| Compound | Space group | Case | Theory | Cell volume per atom [A^3/atom] |
|---|---|---|---|---|
| In2MgS2Te2 | No. 5 | - | r2SCAN meta-GGA | 31 |
| Ir3Zn | No. 65 | - | PET-MAD-S 1.6 (machine-learned potential) | 14 |
| Ni2TaZr3 | No. 42 | - | SevenNet-0 (machine-learned potential) | 18 |
| N2O2S2Se | No. 15 | at a pressure of 2 GPa | HSE06+D3(BJ) | 16 |
| Ga5N3P2 | No. 166 | - | r2SCAN+SOC | 12 |
| GaZn3 | No. 139 | - | MS2 | 15 |
| Ge3O4Sn | No. 1 | - | DFT-LDA | 15 |
| Fr2S2Se | No. 36 | - | DFT (PBEsol) | 35 |
| Pb4SSe2Te | Pmm2 | - | rev-vdW-DF2 | 31 |
| BeZn3SeTe3 | Pmm2 | - | r2SCAN+D3(BJ) | 25 |
| S4SnThTl2 | No. 10 | - | HSE06 hybrid DFT | 28 |
| Ge3NiPd2Ti3 | No. 38 | - | DFT-LDA | 14 |